DFT results

monoclinic Zr-Ti-Nb compound ZrTi₂Nb₆ (No. 12); DFT (PBEsol); min. optical phonon freq. at Γ (imag. as negative): 94.84 1/cm
tetragonal magnesium lead selenide MgPbSe₂ (No. 123); WC; min. optical phonon freq. at Γ (imag. as negative): 46.65 1/cm
trigonal tin tungsten molybdenum sulfide Sn₂WMoS₈ (No. 156); MACE-MPA-0+D3(BJ) (machine-learned potential); min. optical phonon freq. at Γ (imag. as negative): 18.57 1/cm
SrCu2PbSb2 (P-3m1); DFT-LDA; min. optical phonon freq. at Γ (imag. as negative): 49.13 1/cm